According to Stillinger-Weber (force field), ordered ZnSe0.2Te0.8 (R3m, no. 160) has a lowest zone-centre optic mode frequency (negative when imaginary) of 36.16 cm^-1.
Experimentally, Ti3Al (P63/mmc) has a formation enthalpy of -23.5 kcal/mol (298 K). According to DFT-PBE, D019 trititanium aluminide (remark: doubtful: it includes the strain energy of another functional's geometry) has an E_f of -0.27 eV per atom.
At the r2SCAN+SOC level, the (11-20) face of ZrSiC2 (P3m1, no. 156) (slab thickness = 8.3 Å) shows a work function of 3.98 eV.
At the DFT-PBE level, the (010) face of LiCoF4 (P21/c, no. 14) (slab thickness = 9.6 Å) (remark: not the ground state) shows a surface energy γ of 0.31 J/m².
At the PBE+D3(BJ) level, Re3WS4Se4 (R3m, no. 160) shows an average DOS within approximately ±0.4 eV of the Fermi level of 0.386 states/eV per atom and a mixing energy relative to WSSe and ReSSe in the R3m structure of -24.99 meV atom⁻¹.
According to DFT (LDA), a H_i^0 center in L-antimony(III) oxyfluoride (Pnma, no. 62) (24-site supercell) has a calculated width of the largest electronic gap close to EF of 1.963 eV and a calculated electronic gap between occupied and empty levels of 0.000 eV.
At the PBE+D4 level, Be2SeS (P-4m2) (remark: doubtful: it includes the strain energy of another functional's geometry) shows a mixing energy relative to BeSe and BeS in the F-43m structure of 15.40 meV atom⁻¹.
At the WC level, a V_As^0 center in ordered Ga0.25Al0.75As0.25Sb0.75 (R3m, no. 160) (pure-element reservoirs, 32-atom supercell) (remark: doubtful: it includes the strain energy of another functional's geometry) shows an energy of formation of 3.34 eV.
At the DFT (LDA) level, the (11-20) face of Y2ScAlO6 (R-3, no. 148) (slab thickness = 8.2 Å) shows an ionisation energy of 6.42 eV.
According to WC, TaBGe2 (P3m1) has a calculated electronic gap between occupied and empty levels of 0.000 eV.
According to DFT-PBEsol, a V_N^0 center (next to 6 Sc) in ordered Sc0.75Al0.25N (R-3m, no. 166) (32-site supercell) has a calculated width of the largest electronic gap close to EF of 0.272 eV and a calculated electronic gap between occupied and empty levels of 0.000 eV.
According to DFT-PBEsol, an O_F center in magnesium fluoride (MgF2) (P3121, no. 152) (5.56% O-doped) has a total spin moment ms of the cell of 1 μB and a maximum spin magnetic moment on a single atom of 0.786 μB.